HSE06 predicts that a Si dangling bond (backed by two Si and one Ge, a model of the Pb1 centre) near the interface of SiO2 on Si0.75Ge0.25(001) strained to Si (1.0 Å into the Si0.75Ge0.25 from interface 1, total charge +1, reaction: Si-H + H in a bond of the channel → bare Si + H2) (remark: one path at one site in one model; the H2 is bound to the site; the reactants have a lower arrangement; this method missed its lab check) has a forward barrier of 0.68 eV and a reaction energy (final less initial state) of 0.18 eV.
r²SCAN gives V_O defect in the interface region of a-Al2O3 on a-In3GaZn2O8 (0.4 Å into the amorphous In3GaZn2O8 from interface 1, total charge +1, reaction: H in the O vacancy → the vacancy + H on a nearby anion) (remark: one path at one site in one model; not checked against measurements) a forward barrier of 1.75 eV, a reverse barrier of 1.51 eV and a reaction energy (final less initial state) of 0.25 eV.
HISS predicts that an O vacancy near the interface of amorphous HfO2 on monolayer MoS2 (1.1 Å into the amorphous HfO2 from interface 1, total charge +2, reaction: H in the O vacancy + H on a nearby anion → the vacancy + H2) (remark: one path at one site in one model; may include a change elsewhere in the stack; the reactants have a lower arrangement; not checked against measurements) has a forward barrier of 1.27 eV and a reaction energy (final less initial state) of 0.00 eV.
HISS predicts that a normal Si-Si bond in the near-interface region of SiO2 on (001)-oriented Si (model 3) (1.6 Å into the Si from interface 1, total charge 0, reaction: Si-Si + H2 → Si-H + H-Si) (remark: one path at one site in one model; the reactants have a lower arrangement; not checked against measurements) has a forward barrier of 1.88 eV and a reaction energy (final less initial state) of -0.05 eV.
HSE06 predicts that a Si dangling bond (backed by two N and one O) near the interface of Si4O5N2 on Si(001) (1.9 Å into the amorphous Si4O5N2 from interface 1, total charge 0, reaction: Si• + H2 → Si-H + H) (remark: one path at one site in one model; not checked against measurements) has a forward barrier of 0.63 eV, a reverse barrier of 0.17 eV and a reaction energy (final less initial state) of 0.46 eV.
HISS gives a threefold-coordinated Si atom bonded to one Ge, one O and one Si near the interface of SiO2 with Si0.5Ge0.5(001) pseudomorphically strained to Si (0.7 Å into the Si0.5Ge0.5 from interface 2, total charge 0, reaction: Si-H → bare Si + H in a nearby bond) (remark: one path at one site in one model; the same calculation in HSE06 missed its lab check) a forward barrier of 3.25 eV, a reverse barrier of 0.84 eV and a reaction energy (final less initial state) of 2.40 eV.
r²SCAN gives a regular Al-O bond near the interface of amorphous Al2O3 on β-Ga2O3(-201) (1.7 Å into the amorphous Al2O3 from interface 1, total charge 0, reaction: among the atoms of Al-O + H2, a step that breaks Al-O and forms Al-H) (remark: one path at one site in one model; a more direct path may be much lower; an end point may not be fully relaxed; the path dips below its start; not checked against measurements) a forward barrier of 0.21 eV.
HSE06 gives nitrogen vacancy near the SiO2/GaN(1-100) interface (0.5 Å into the GaN from interface 1, total charge +1, reaction: the N vacancy + H2 → 2 H on its cations) (remark: one path at one site in one model; may include a change elsewhere in the stack; the reactants have a lower arrangement; the start differs between HSE06 and r2SCAN; not checked against measurements) a forward barrier of 0.33 eV and a reaction energy (final less initial state) of -1.23 eV.